Calculated properties

[MACE-MPA-0 (machine-learned potential)] CoB (Pnma), (010) surface, 6.1 Å film: surface energy per unit area = 2.55 J/m^2
[GGA-PBEsol] TiPtSi2 (Pmn21), (100) surface, 4.0 Å film: surface energy per unit area = 1.37 J/m^2
[GGA-PBEsol] Ti4Al2CN(10-10) surface (#164), 7.8-Å-thick slab: surface energy per unit area = 2.77 J/m^2
[GGA-PBE] CSi3 (R3m), (11-20) surface, 9.9 Å film (remark: doubtful: it includes the strain energy of another functional's geometry): surface energy per unit area = 0.74 J/m^2
[DFT-LDA] Pt3S2Se4(010) surface (#12), 5.6-Å-thick slab (remark: doubtful: it includes the strain energy of another functional's geometry): surface energy per unit area = 1.29 J/m^2
[r2SCAN+D3(BJ)] Ga2AlP3(100) surface (#44), 11.7-Å-thick slab: surface energy per unit area = 1.12 J/m^2
[GGA-PBEsol] cubic AlN(110) surface (#216), 4.6-Å-thick slab: surface energy per unit area = 2.53 J/m^2
[GGA-PBE] alpha-Pt2Si(101) surface, 9.8-Å-thick slab: surface energy per unit area = 1.24 J/m^2
[PET-OMAD-S (machine-learned potential)] CuPt-ordered Ga2AsSb(11-20) surface (#160), 4.2-Å-thick slab: surface energy per unit area = 0.47 J/m^2
[r²SCAN] AgPd2AuSn2(10-10) surface (#164), 4.0-Å-thick slab (remark: doubtful: it includes the strain energy of another functional's geometry): surface energy per unit area = 0.80 J/m^2
[r²SCAN] TiWRuCu(110) surface (#99), 8.8-Å-thick slab (remark: doubtful: it includes the strain energy of another functional's geometry): surface energy per unit area = 2.14 J/m^2
[r²SCAN] AgCu2Sn (P21/m), (010) surface, 6.5 Å film (remark: doubtful: it includes the strain energy of another functional's geometry): surface energy per unit area = 0.77 J/m^2
[GGA-PBE] Cs2TlFeF6(110) surface (#225), 13.3-Å-thick slab: surface energy per unit area = 0.18 J/m^2
[non-SCC DFTB (tight binding)] SiC2(11-20) surface (#164), 8.7-Å-thick slab: surface energy per unit area = 1.82 J/m^2
[GGA-PBEsol] β-Ga2O3(001) surface, 11.3-Å-thick slab: surface energy per unit area = 1.22 J/m^2
[EAM (force field)] Fe2CoPt(010) surface (#71), 4.3-Å-thick slab: surface energy per unit area = 2.36 J/m^2